compound; system; functional; remark; result
amorphous In-Ga-Zn-O (In:Ga:Zn = 1:2:1); Zn atom (bonded to 4 O at 1.93 to 2.11 Å), quenched structure 7, no defects; LAK on r²SCAN geometries; "such values missed their lab check; a learned potential made the glass"; QCC C_Q for Zn-67 21.9 MHz
amorphous ternary oxide containing gallium and zinc in a mole ratio of 2 to 1; "Zn atom (bonded to 4 O; 4.00 Å from the defect) at an O vacancy with one H 2.3 Å away (charge -1; as H on metal; the missing O was bonded to 2 Ga and 1 Zn; the metals nearest to the vacant site are Zn at 1.2 Å, Ga at 1.7 Å, Ga at 2.5 Å, Ga at 3.0 Å and Ga at 3.1 Å)"; r²SCAN; "such values missed their lab check; a learned potential made the glass; metals trap two of the electrons"; "QCC C_Q for Zn-67 51.6 MHz; EFG asymmetry parameter η 0.42"
amorphous Ga-Zn oxide (Ga:Zn = 1:1); "Zn atom (bonded to 5 O; to 4 O without the defect; 2.47 Å from the defect) at an O vacancy (charge +2; the missing O was bonded to 1 Ga and 2 Zn; nearest metals Zn at 2.5 Å, Zn at 2.5 Å, Ga at 2.8 Å, Ga at 3.1 Å and Ga at 3.4 Å)"; LAK on r²SCAN geometries; "such values missed their lab check; a learned potential made the glass; includes a lasting rearrangement of the glass"; QCC C_Q for Zn-67 34.7 MHz
amorphous ternary oxide containing indium and zinc in a mole ratio of 1 to 3; "Zn atom (bonded to 4 O; 3.85 Å from the defect) at an O vacancy (charge +2; the missing O was bonded to 3 In and 1 Zn; nearest metals In at 2.0 Å, Zn at 2.3 Å, In at 2.4 Å, In at 2.7 Å and In at 3.5 Å)"; HSE06 on r²SCAN geometries; "such values missed their lab check; a learned potential made the glass; includes a lasting rearrangement of the glass"; QCC C_Q for Zn-67 26.0 MHz
amorphous In-Ga-Zn-O (In:Ga:Zn = 3:2:1); Zn atom (bonded to 5 O at 1.92 to 2.46 Å), quenched structure 4, no defects; r²SCAN with semicore states; "such values missed their lab check; a learned potential made the glass"; QCC C_Q for Zn-67 -28.5 MHz
amorphous In-Ga-Zn-O (In:Ga:Zn = 1:3:2); "Zn atom (neighbours O at 1.97, 2.02 and 2.12 Å; H at 1.61 Å; nearest metal Ga at 2.86 Å; 1.61 Å from the defect) at an O vacancy holding two H (charge 0; as two H on metals; the missing O was bonded to 1 Ga and 3 Zn; nearest metals Zn at 1.7 Å, Zn at 2.0 Å, Ga at 2.3 Å, Zn at 2.9 Å and Ga at 3.2 Å)"; r²SCAN; "such values missed their lab check; a learned potential made the glass; the sign means little, as η is near 1"; "QCC C_Q for Zn-67 -21.8 MHz; EFG asymmetry parameter η 0.96"
amorphous In-Ga-Zn oxide (In:Ga:Zn = 1:3:6); "Zn atom (bonded to 4 O; 3.41 Å from the defect) at an O vacancy with one H 2.4 Å away (charge -1; as H on metal; the missing O was bonded to 2 In, 1 Ga and 1 Zn; the metals nearest to the vacant site are In at 1.7 Å, Ga at 1.9 Å, Zn at 2.3 Å, In at 2.6 Å and Zn at 3.4 Å)"; r²SCAN; "such values missed their lab check; a learned potential made the glass; it may ionize in a larger cell; metals trap two of the electrons, and in HSE06 such forms are almost never as stable as charge +1"; "QCC C_Q for Zn-67 11.6 MHz; EFG asymmetry parameter η 0.66"
amorphous ternary oxide containing indium and zinc in a mole ratio of 1 to 5; Zn atom (bonded to 5 O at 1.99 to 2.21 Å), quenched structure 5, no defects; r²SCAN with semicore states; "such values missed their lab check; a learned potential made the glass"; QCC C_Q for Zn-67 13.2 MHz
a-InGaZnO4 cooled at a rate of 3 × 10¹² K/s; "Zn atom (bonded to 5 O; 2.50 Å from the defect) at interstitial H (charge +1; as a hydroxyl; nearest metals Zn at 2.3 Å, Zn at 2.4 Å, Zn at 2.5 Å, Ga at 2.6 Å and In at 2.9 Å)"; LAK on r²SCAN geometries; "such values missed their lab check; a learned potential made the glass; includes a lasting rearrangement of the glass; the sign means little, as η is near 1"; QCC C_Q for Zn-67 -11.1 MHz
amorphous In-Ga-Zn oxide (In:Ga:Zn = 1:4:1); "Zn atom (bonded to 4 O; to 5 O without the defect; 2.72 Å from the defect) at an O vacancy (charge 0; the missing O was bonded to 2 Ga and 1 Zn; nearest metals Ga at 1.5 Å, Ga at 1.6 Å, Zn at 2.7 Å, Ga at 3.0 Å and Ga at 3.5 Å)"; LAK on r²SCAN geometries; "such values missed their lab check; a learned potential made the glass"; QCC C_Q for Zn-67 27.1 MHz
amorphous In-Ga-Zn oxide (In:Ga:Zn = 10:1:1); "Zn atom (bonded to 4 O; 3.82 Å from the defect) at an O vacancy holding two H (charge +2; as one H on metal and a hydroxyl; the missing O was bonded to 3 In and 1 Ga; nearest metals Ga at 1.8 Å, In at 2.2 Å, In at 2.5 Å, In at 2.8 Å and In at 3.6 Å)"; HSE06 on r²SCAN geometries; "such values missed their lab check; a learned potential made the glass; includes a lasting rearrangement of the glass"; QCC C_Q for Zn-67 27.2 MHz
amorphous ternary oxide containing gallium and zinc in a mole ratio of 1 to 2; Zn atom (bonded to 4 O at 1.89 to 2.11 Å), quenched structure 5, no defects; LAK on r²SCAN geometries; "such values missed their lab check; a learned potential made the glass"; QCC C_Q for Zn-67 -24.3 MHz